Calculated properties

DFT (r2SCAN) predicts that PbZn4S3Se2 [I-4m2] has an electron effective mass of 0.78 m_0. TPSS gives HfO8SiZr2 [Pmmn, orthorhombic] a theoretical minimum direct band gap of 2.705 eV. M08-SO gives ordered Zr0.5Ti0.5S2 [P2/m, monoclinic] (+3% biaxial strain parallel to (100)) a theoretical Eg of 3.69 eV. rev-vdW-DF2 gives VPtSe3Te [Cm] (+2% biaxial strain in the (100) plane) (remark: doubtful: the average over energy may be far from the value at the Fermi level itself, and can even change the other way) a near-Fermi-level density of states (DOS, window half-width ≈ 0.2 eV) of 0.447 states/eV per atom and a spin polarization near EF of 47.00 %. r2SCAN+rVV10 predicts that SnZnSSe [P3m1] has an E_f of -0.57 eV per atom. PET-OMat-S (machine-learned potential) gives ordered Nb3Al0.5Ga0.5C [Amm2, orthorhombic] (+1% biaxial strain parallel to (010)) an E(ε) − E(0) of 2.116 meV/atom and a mean biaxial stress (tension positive) of 2.218 GPa. DFT (r2SCAN) gives Os4O5 [Cmcm] (on the lattice of Fe4O5) a mean NN distance of 1.908 Å and an average nearest-neighbor distance at the 6-coordinate Os site of 2.151 Å. DFT (LDA) gives Ti3Pd3GeSi2 [Imm2] a hole effective mass (harmonic mean over directions) of 0.909 m_0. PET-OMat-S (machine-learned potential) predicts that CrRh2S4 [Fd-3m, cubic] has an atomic volume of 17.9 Å³ per atom. In the lab, LiCl (rock salt, Fm-3m) shows a band gap of 9.4 eV (mostly low-temperature values). GW (G₀W₀@PBE) gives CsCl-type lithium chloride a theoretical Eg of 6.72 eV. DFT (PBEsol) gives perovskite-type CMn4 (remark: doubtful) a polycrystalline P-wave velocity of 7.729 km/s, a polycrystalline transverse sound velocity of 4.691 km/s and an elastic Debye temperature θD of 709.3 K. SOGGA predicts that Al3Co2Ti3 [P4/mmm, tetragonal] has a near-Fermi-level density of states (DOS, window half-width ≈ 0.2 eV) of 0.713 states/eV per atom. DFT (PBEsol) gives CdHgMgS3 [P3m1, trigonal] an E_f of -0.73 eV per atom. DFT (LDA) predicts that P2YbZn2 [P-3m1, trigonal] (remark: doubtful: the average over energy may be far from the value at the Fermi level itself, and can even change the other way) has a near-Fermi-level density of states (DOS, window half-width ≈ 0.2 eV) of 0.691 states/eV per atom. PET-OMat-S (machine-learned potential) predicts that AgAu2Ge2Ni3 [Amm2, orthorhombic] has an atomic volume of 15.0 Å³ per atom. SevenNet-l3i5 (machine-learned potential) gives Ag3Cu2La6Zn [I4mm, tetragonal] an atomic volume of 26.6 Å³ per atom. SevenNet-l3i5+D3(BJ) (machine-learned potential) gives a sheet of Bi2O2ClBr (-1% biaxial strain in its plane) a lowest optical-branch frequency at the BZ center (negative for an imaginary mode) of 68.80 cm^-1. MEAM (force field) predicts that fcc rhodium (uniaxial [111] strain of +1.2%) has an E(ε) − E(0) of 2.839 meV/atom and a tension-positive uniaxial stress of 5.498 GPa. revTPSS gives FeSi2Sn [Cmcm, orthorhombic] (remark: doubtful: it includes the strain energy of another functional's geometry) an E_f of -0.12 eV per atom. MN15-L predicts that AlC2Nb4Zn [P-6m2, hexagonal] has a near-Fermi-level density of states (DOS, window half-width ≈ 0.2 eV) of 0.441 states/eV per atom. DFT (r2SCAN) predicts that Co2Ni2RuSi10 [R3m, rhombohedral] (at 12 GPa) has a cell parameter a of 3.703 Å, a cell length c of 46.94 Å, a volumetric mass density of 5.517 g cm⁻³, a mean NN distance of 2.254 Å, a shortest Ru nearest-neighbour distance of 2.341 Å and a maximum distance from Ru to its first-shell neighbors of 2.519 Å. PET-OMat-S (machine-learned potential) predicts that Ga2In [I4/mmm, tetragonal] (+2% biaxial strain parallel to (001)) has an E(ε) − E(0) of 2.439 meV/atom and a mean biaxial stress (tension positive) of 0.885 GPa. DFT (r2SCAN) predicts that Ba2CaRuSe6 [I4/m, tetragonal] (-1.2% biaxial strain parallel to (001)) has a strain perpendicular to the (001) plane of 0.590 %. DFT (r2SCAN) gives Au5HfZn4 [P4/mmm, tetragonal] (+1% biaxial strain parallel to (001)) a near-Fermi-level density of states (DOS, window half-width ≈ 0.2 eV) of 0.371 states/eV per atom and a mean biaxial stress (tension positive) of 0.792 GPa.